First-principles data

crystal  space group  system  theory  remark  result
PtNiSi$_{2}$  -  (010) thin film, ~12 Å thick, indexed on the ordered crystal's axes, outermost Pt replaced by Ir  DFT (r2SCAN)  -  density of electronic states g(E) within roughly 0.2 eV on either side of the Fermi level 0.330 states/eV per atom
h-TiAl$_{2}$(100) surface  -  t$_{film}$ = 5.9 Å  RPBE  -  density of electronic states g(E) within roughly 0.2 eV on either side of the Fermi level 0.683 states/eV per atom
CoPdNi  -  (11-20) film, about 8 Å thick, with In for the outermost Pd  DFT-PBEsol  -  density of electronic states g(E) within roughly 0.2 eV on either side of the Fermi level 1.239 states/eV per atom; spin polarization around the Fermi energy -65.39 %; highest spin moment of any atom 1.847 Bohr magnetons
CoNiGeSi  Pmn2$_{1}$  -  DFT-PBEsol  -  density of electronic states g(E) within roughly 0.2 eV on either side of the Fermi level 0.371 states/eV per atom
α-Ta  -  -  MS2  -  density of electronic states g(E) within roughly 0.2 eV on either side of the Fermi level 1.299 states/eV per atom; ⟨v$_{F}$⟩ 6.142 10⁵ m/s
HfVSe$_{4}$  P2/m  isolated sheet, 2 layers thick  r2SCAN+rVV10  -  density of electronic states g(E) within roughly 0.2 eV on either side of the Fermi level 0.313 states/eV per atom; spin polarization around the Fermi energy 68.14 %; highest spin moment of any atom 1.458 Bohr magnetons
PdAu(11$\bar{2}$0) surface  P$\bar{6}$m2  t$_{film}$ = 7.0 Å  DFT-PBEsol  -  density of electronic states g(E) within roughly 0.2 eV on either side of the Fermi level 0.917 states/eV per atom
Lu$_{2}$Pd$_{2}$In(100) surface  P4/mbm  t$_{film}$ = 7.5 Å  SCAN  doubtful  density of electronic states g(E) within roughly 0.2 eV on either side of the Fermi level 0.542 states/eV per atom
ordered Ta$_{0.75}$Nb$_{0.25}$C  C2/m  -  DFT-PBEsol  -  density of electronic states g(E) within roughly 0.2 eV on either side of the Fermi level 0.334 states/eV per atom
CoAl7  P2/m  (110) surface, 12.1 Å film  DFT-PBEsol  doubtful  density of electronic states g(E) within roughly 0.2 eV on either side of the Fermi level 0.495 states/eV per atom
VWSi4  Cmmm  (010) surface, 11.7 Å film  DFT (r2SCAN)  -  density of electronic states g(E) within roughly 0.2 eV on either side of the Fermi level 0.537 states/eV per atom
TlGaSeTe  P$\bar{3}$m1  isolated sheet, thickness 1 layer  r2SCAN+rVV10  -  density of electronic states g(E) within roughly 0.2 eV on either side of the Fermi level 0.063 states/eV per atom